According to LDA on r²SCAN+rVV10 geometries, a freestanding (101)-oriented Hf0.5Zr0.5O2 thin film 8 cation layers thick, cut from the ferroelectric orthorhombic Pca2_1 phase (P ∥ c, alternating Hf/Zr planes, 4 H2O(ads) per face and 1 H⁺ moved (P+ face → P− face) per 37 Å²) (remark: not checked against measurements) has a surface energy per unit area (mean of both faces, relative to the crystal and free H2O at 0 K) of -1.05 J m-2, a total energy referenced to the bulk monoclinic (P21/c) crystal and isolated H2O molecules at T = 0 K of -258.8 meV per cation, a ΔE_bulk of the parent phase relative to the m-phase (P21/c) of 43.3 meV per cation and a H2O adsorption energy per cell relative to the bare film (negative = favorable) of -14.279 eV.
At the HSE06 on r²SCAN+rVV10 geometries level, a free-standing HfO2 slab (parent phase: antipolar orthorhombic Pbca, orientation: (100), cation layers: 6) (indexed with a = 10.0 Å, b = 5.2 Å, c = 5.0 Å, coverage of 2 NH3 per 26 Å² on each surface) (remark: not checked against measurements) shows a surface energy per unit area (mean of both faces, relative to the crystal and free NH3 at 0 K) of 0.82 J m-2, a total energy referenced to the bulk monoclinic (P21/c) crystal and isolated NH3 molecules at T = 0 K of 282.0 meV per cation, a ΔE_bulk of the parent phase relative to the m-phase (P21/c) of 57.8 meV per cation and a total-energy change on adsorption per NH3 added to the pristine slab (negative if stabilizing) of -0.928 eV.
According to PBEsol on r²SCAN+rVV10 geometries, a freestanding (101)-oriented ZrO2 thin film 8 cation layers thick, cut from the ferroelectric orthorhombic Pca2_1 phase (P ∥ c, 3 H2O(ads) per face and 1 H⁺ transferred (+ face → − face) per 37 Å² cell) (remark: not checked against measurements) has a surface energy per unit area (mean of both faces, relative to the crystal and free H2O at 0 K) of -0.19 J m-2, a total energy referenced to the bulk monoclinic (P21/c) crystal and isolated H2O molecules at T = 0 K of -1.9 meV per cation, a ΔE_bulk of the parent phase relative to the m-phase (P21/c) of 52.3 meV per cation and a H2O adsorption energy per cell relative to the bare film (negative = favorable) of -9.124 eV.